Computed values

Within r2SCAN+rVV10, TiP$_2$Se$_6$ [R3] is found to have a mean Ti Bader volume of 10.0 Å³, a mean P Bader volume of 15.0 Å³ and a mean Se Bader volume of 31.9 Å³.
Within r2SCAN+rVV10, C$_{10}$H$_{16}$Li$_4$N$_2$O$_{10}$ [P-1] is found to have a mean Li Bader volume of 3.0 Å³, a mean C Bader volume of 6.3 Å³, a mean O Bader volume of 16.9 Å³, a mean N Bader volume of 10.0 Å³ and a mean H Bader volume of 5.2 Å³.
RbAuSeS$_2$ [C2/c] was studied in r2SCAN+rVV10, where its mean Rb Bader volume equals 27.3 Å³, its mean Au Bader volume equals 29.1 Å³, its mean Se Bader volume equals 29.4 Å³ and its mean S Bader volume equals 25.8 Å³.
PdSiS [Pca2$_1$] was studied in DFT-r2SCAN, where its mean Pd Bader volume equals 18.1 Å³, its mean Si Bader volume equals 11.5 Å³ and its mean S Bader volume equals 19.8 Å³.
Within DFT-r2SCAN, Ba2BiSbO6 [C2/m] is found to have a mean Ba Bader volume of 23.3 Å³, a mean Bi Bader volume of 16.3 Å³, a mean Sb Bader volume of 9.0 Å³ and a mean O Bader volume of 14.2 Å³.
Within DFT-r2SCAN, Na$_2$Pd(NO$_3$)$_4$ [P2$_1$/c] is found to have a mean Na Bader volume of 8.8 Å³, a mean Pd Bader volume of 16.1 Å³, a mean N Bader volume of 5.8 Å³ and a mean O Bader volume of 15.1 Å³.
LaPt$_2$GaSi [P4/nmm] was studied in DFT-r2SCAN, where its mean La Bader volume equals 20.7 Å³, its mean Pt Bader volume equals 23.8 Å³, its mean Ga Bader volume equals 14.1 Å³ and its mean Si Bader volume equals 12.3 Å³.
Pd6Au5Al [Immm] was studied in DFT-r2SCAN, where its mean Pd Bader volume equals 16.1 Å³, its mean Au Bader volume equals 17.6 Å³ and its mean Al Bader volume equals 6.5 Å³.
Na$_2$CuF$_4$ [P2$_1$/c] was studied in r2SCAN+U, where its mean Na Bader volume equals 8.0 Å³, its mean Cu Bader volume equals 9.2 Å³ and its mean F Bader volume equals 14.6 Å³.
MgAg$_5$Ga$_6$ [C2/m] was studied in DFT-r2SCAN, where its mean Mg Bader volume equals 6.2 Å³, its mean Ag Bader volume equals 19.0 Å³ and its mean Ga Bader volume equals 17.6 Å³.
CaMgMo2O8 [I-4m2] was studied in DFT-r2SCAN, where its mean Ca Bader volume equals 11.1 Å³, its mean Mg Bader volume equals 5.5 Å³, its mean Mo Bader volume equals 10.7 Å³ and its mean O Bader volume equals 15.8 Å³.
Within r2SCAN+rVV10, BaAg$_2$SnSe$_4$ [Ama2] is found to have a mean Ag Bader volume of 22.7 Å³, a mean Ba Bader volume of 28.0 Å³, a mean Sn Bader volume of 21.2 Å³ and a mean Se Bader volume of 33.1 Å³.